DFT-r2SCAN predicts that Ti2NbAl5 (space group I4/mmm) has an unscreened intraband plasma energy of 3.70 eV, a minimum unscreened plasma energy over polarizations of 3.32 eV, a lowest plasmon energy of 17.20 eV, a total solar absorptance of an opaque surface of 44 %, a luminous transmittance of a 10 nm thick film of 21 % and a bandwidth of hyperbolic dispersion of 0.00 eV.

DFT-r2SCAN gives Ba2Zr6O13 (space group C2/m) an unscreened intraband plasma energy of 1.91 eV, a minimum unscreened plasma energy over polarizations of 0.15 eV, a lowest plasmon energy of 1.86 eV, a width of the transparent region above the plasmon frequency of 3.52 eV, a total solar absorptance of an opaque surface of 78 % and a luminous transmittance of a 10 nm thick film of 89 %.